First-principles data

r2SCAN+rVV10 predicts that isolated Sb atom on a suspended pristine 1T-PtS2 monolayer (at the energy maximum along the penetration reaction coordinate) has a distance from the sheet's mid-plane of 0.89 angstrom, a Bader effective charge of Sb, positive for electron loss of 1.26 e, a Hirshfeld-partitioned spin magnetization on Sb of 0.03 μ_B, a net spin magnetization of 1 μ_B, a nearest-neighbor Sb–S distance of 2.30 angstrom and a nearest-neighbor Sb–Pt distance of 2.44 angstrom. r2SCAN+rVV10 gives one Ru atom on free-standing pristine monolayer 1H-WSe2, at 4% biaxial tension (at the transition state for passing through) a distance from the sheet's mid-plane of 2.16 angstrom, a Bader effective charge of Ru, positive for electron loss of 0.13 e, a Hirshfeld-partitioned spin magnetization on Ru of 1.36 μ_B, a net spin magnetization of 2 μ_B, a nearest-neighbor Ru–Se distance of 2.34 angstrom and a nearest-neighbor Ru–W distance of 2.34 angstrom. r2SCAN+rVV10 gives one Ru atom on free-standing monolayer 1H-MoS2 with a 21.8° tilt boundary of pentagons and heptagons, with S-S bonds (at its deepest site) a distance from the sheet's mid-plane of 0.02 angstrom, a Bader effective charge of Ru, positive for electron loss of 0.37 e, a nearest-neighbor Ru–S distance of 2.28 angstrom and a nearest-neighbor Ru–Mo distance of 2.68 angstrom. r2SCAN+rVV10 predicts that a single Li atom on free-standing graphene with a double vacancy in its 555-777 reconstruction (in its adsorbed configuration) (remark: this method missed its lab check) has a distance from the sheet's mid-plane of 1.57 angstrom. r2SCAN+rVV10 gives W single atom on free-standing 1L 1H-MoS2 with an opposite-face S divacancy at minimum separation, at 6% biaxial tensile strain (in its adsorbed configuration) (remark: this method missed its lab check) a distance from the sheet's mid-plane of 1.27 angstrom. rev-vdW-DF2 gives one zinc atom on an unsupported, defect-free monolayer of 1H-NbS2 (at the energy maximum along the penetration reaction coordinate) a distance from the sheet's mid-plane of 0.44 angstrom, a Bader effective charge of Zn, positive for electron loss of 0.60 e, a Hirshfeld-partitioned spin magnetization on Zn of 0.00 μ_B, a net spin magnetization of 0 μ_B, a nearest-neighbor Zn–S distance of 2.21 angstrom and a nearest-neighbor Zn–Nb distance of 2.64 angstrom. r2SCAN+rVV10 gives In adatom on a free-standing 1T-ZrS2 monolayer with a nearest-neighbour S divacancy across the layer, one vacancy in the top and one in the bottom face (in its adsorbed configuration) (remark: this method missed its lab check) a distance from the sheet's mid-plane of 2.85 angstrom. rev-vdW-DF2 predicts that one zinc atom on an unsupported, defect-free monolayer of 1H-TaS2 (in its adsorbed configuration) (remark: the same calculation in r2SCAN+rVV10 missed its lab check) has a distance from the sheet's mid-plane of 2.80 angstrom.